Compound & Symmetry & Case & Method & Vacuum work function [eV] \\
\hline
(1 0 0)-oriented rock-salt tin monophosphide surface & - & outermost layer SnP, subsurface SnP & r²SCAN & 4.35 \\
ZrTi4N & C2/c & (001) surface, ending in Zr over Ti & r²SCAN & 3.11 \\
(1 1 0)-oriented Pd$_3$In surface & Pm$\bar{3}$m, No. 221 & outermost layer 2 Pd, subsurface PdIn & r²SCAN & 4.49 \\
Y4RhPt3 & Pmm2 & (010) surface, ending in Y2Pt2 over Y2RhPt & r²SCAN & 3.47 \\
NdPd2Si2 & I4/mmm & (001) surface, ending in Si over 2 Pd & r²SCAN & 4.68 \\
(0001)-oriented Mn$_3$Nb(PO$_4$)$_6$ surface & R3, No. 146 & outermost layer Mn, subsurface 3 O, 3 O, 3 P, 3 O and Nb & r²SCAN & 7.32 \\
(0 0 1)-oriented Ni$_5$InP surface & P4/mmm, No. 123 & outermost layer 2 Ni, subsurface P & r²SCAN & 4.99 \\
(0 0 1)-oriented ScNiRu surface & Imma, No. 74 & outermost layer a half layer of Ni, subsurface Sc & r²SCAN & 3.81 \\
Co3Ru & P-6m2 & (10-11) surface, ending in Co over Co and Ru & r²SCAN & 4.81 \\
(0001)-oriented PuRu$_3$B$_2$ surface & P6/mmm, No. 191 & outermost layer a half layer of PuB$_2$, subsurface 3 Ru & r²SCAN & 3.69 \\
(10$\bar{1}$1)-oriented Li$_4$Ba surface & P6$_3$/mmc, No. 194 & outermost layer Li, subsurface 2 Li & r²SCAN & 2.63 \\
(0 1 0)-oriented Ba$_9$Nb$_{10}$O$_{30}$ surface & P$\bar{1}$, No. 2 & outermost layer NbO$_2$, subsurface BaO, NbO$_2$, BaO, NbO$_2$, BaO, NbO$_2$, BaO, NbO$_2$, BaO, NbO$_2$, BaO, NbO$_2$ and BaO & r²SCAN & 2.80 \\